transition-state theory on r²SCAN+rVV10 predicts that the reaction O-InMe2* + H2Se → O-InMe(SeH)* + CH4 (co-reactant's ligand exchange; following O-H* + InMe3 → O-InMe2* + CH4; the grafted In is bonded to one O and one OH of the surface) on α-cristobalite SiO2(101) with 4.9 single silanols per nm² (1.63 nm² cell) (remark: this method missed its lab check on barriers) has a log10 of the rate constant (s⁻¹) for reaction from the adsorbed state at 300 °C of 5.5 and a log10 of the rate constant (s⁻¹) for reaction from the adsorbed state at 400 °C of 6.3.